Simulation summary

| compound | system | method | remark | result |
|---|---|---|---|---|
| bilayer of BiTeCl (Te-Bi-Cl from the bottom) on BiTeCl (Cl-Bi-Te from the bottom) sliding from AcB CaB to AcB AbC stacking | sites lettered from the bottom, anions in capitals | optB86b-vdW | not checked against measurements | in-plane lattice constant held at the single-layer value 4.236 Å; change in the electrostatic potential step (top vacuum minus bottom vacuum) 84.4 mV; magnitude of ΔP_2D/2 on switching (out-of-plane dipole per unit area) 0.373 pC/m; 2D stiffness coefficient C11 of a single layer 30.7 N/m; 2D stiffness coefficient C12 of a single layer 7.8 N/m |
| one-layer CuSbP2S6 sheet adopting the CuInP2S6 structure | relaxed from a polar start, dipole pointing up | r²SCAN | not checked against measurements | lattice constant 6.248 Å; thickness t between the top and bottom planes of atoms 3.45 Å; out-of-plane 2D polarisation (positive upwards) 1.93 pC/m; voltage of the top-side vacuum with respect to the bottom-side vacuum 0.218 V |
| untwisted (0°) bilayer GaS under in-plane interlayer translation from AbbA BccB to AbbA CaaC | at +4% biaxial strain, sites lettered from the bottom, anions in capitals | rev-vdW-DF2 | not checked against measurements | strained lattice constant a (fixed at the isolated layer's value at this strain) 3.744 Å; change in the electrostatic potential step (top vacuum minus bottom vacuum) 1.1 mV; magnitude of ΔP_2D/2 on switching (out-of-plane dipole per unit area) 0.005 pC/m; maximum lateral force per unit area during interlayer sliding 328 MPa; 2D stiffness coefficient C11 of a single layer 63.8 N/m; 2D stiffness coefficient C12 of a single layer 9.9 N/m |
| an antiparallel bilayer of GaSe-type AlS on HfS2 sliding from AbC AccA to AbC BaaB stacking | sites lettered from the bottom, anions in capitals, strained to a common lattice | optB86b-vdW | not checked against measurements | lattice constant 3.586 Å; change in the electrostatic potential step (top vacuum minus bottom vacuum) -47.5 mV; magnitude of ΔP_2D/2 on switching (out-of-plane dipole per unit area) 0.210 pC/m; peak interlayer shear stress out of AbC AccA stacking 352 MPa |
| an α-In2Se3-type monolayer of Al2S2Se (S-Al-Se-Al-S from the bottom) | relaxed from a polar start, fourfold metal below and sixfold above | r²SCAN | not checked against measurements; another form is lower than the polar one | lattice constant 3.621 Å; thickness t between the top and bottom planes of atoms 5.98 Å; z of the middle anion minus the mean metal z 0.331 Å; out-of-plane 2D polarisation (positive upwards) -19.12 pC/m; voltage of the top-side vacuum with respect to the bottom-side vacuum -2.159 V |